Compound, System, Theory, Remark, Result
aqueous equilibrium [Ce(H2O)8]³⁺ + H2NSO3⁻ ⇌ [Ce(H2NSO3)(H2O)8]²⁺, "ligand, in any protonation state: sulfamate", PBE0-D3(BJ)/SMD//B3LYP-D4 with 12 explicit outer waters, the same calculation in ωB97M-V/SMD missed its lab check; the method's mean absolute error on like measurements is 3.3 log units, log K for binding at 25 °C 1.8
C₂H₈N₂ binding to [Sn(H₂O)₅]²⁺ in water (giving [Sn(C₂H₉N₂)(OH)(H₂O)₃]²⁺ + H₂O), "ligand, in any protonation state: ethylenediamine", LC-ωPBE-D3(BJ)/SMD//B3LYP-D4 with no outer waters, the same calculation in ωB97M-V/SMD missed its lab check; the method's mean absolute error on like measurements is 10.4 log units, log K for binding at 25 °C 13.5
displacement of 2 H₂O from aqueous [Ru(C₃H₂O₄)(H₂O)₄] by C₃H₂O₄²⁻ to form [Ru(C₃H₂O₄)₂(H₂O)₂]²⁻, "ligand, in any protonation state: malonate", PBE0-D3(BJ)/SMD//B3LYP-D4 with 12 explicit outer waters, the same calculation in ωB97M-V/SMD missed its lab check; the method's mean absolute error on like measurements is 3.3 log units, log K for binding at 25 °C 3.8
the aqueous equilibrium [Au(C2H5NO2)(OH)(H2O)2]²⁺ + C2H4NO2⁻ ⇌ [Au(C2H4NO2)2]⁺ + 3 H2O, "ligand, in any protonation state: glycinate", LC-ωPBE-D3(BJ)/SMD//B3LYP-D4 with no outer waters, the same calculation in ωB97M-V/SMD missed its lab check; the method's mean absolute error on like measurements is 10.4 log units, log K for binding at 25 °C 37.9
the aqueous equilibrium [Co(NO3)(H2O)5]²⁺ + NO3⁻ ⇌ [Co(NO3)2(H2O)4]⁺ + H2O, "ligand, in any protonation state: nitrate", PBE0-D3(BJ)/SMD//B3LYP-D4 with 12 explicit outer waters, the same calculation in ωB97M-V/SMD missed its lab check; the method's mean absolute error on like measurements is 3.3 log units, log K for binding at 25 °C -0.5
aqueous equilibrium [Hg(C2H5NO2)(OH)]⁺ + C2H4NO2⁻ + H2O ⇌ [Hg(C2H4NO2)2(H2O)2], "ligand, in any protonation state: glycinate", ωB97M-V/SMD//B3LYP-D4 with no outer waters, this method missed its lab check; the method's mean absolute error on like measurements is 9.3 log units, log K for binding at 25 °C 11.2; standard reaction Gibbs energy at 25 °C -64.1 kJ/mol
the aqueous equilibrium [Ge(H2O)4]²⁺ + H3SiO4⁻ ⇌ [Ge(H3SiO4)(H2O)2]⁺ + 2 H2O, "ligand, in any protonation state: silicate", PBE0-D3(BJ)/SMD//B3LYP-D4 with 12 explicit outer waters, the same calculation in ωB97M-V/SMD missed its lab check; the method's mean absolute error on like measurements is 3.3 log units; a structure keeps a stray imaginary mode, log K for binding at 25 °C 8.8
[Ce(H₂O)₈]³⁺(aq) + C₃H₆NO₂⁻(aq) ⇌ [Ce(C₃H₆NO₂)(H₂O)₆]²⁺(aq) + 2 H₂O, "ligand, in any protonation state: β-alaninate", r²SCAN-D4/SMD//B3LYP-D4 with no outer waters, "the same calculation in ωB97M-V/SMD missed its lab check; the method's mean absolute error on like measurements is 10.1 log units; Ce's f orbital was held fixed, which can move it by several kJ/mol", log K for binding at 25 °C 10.7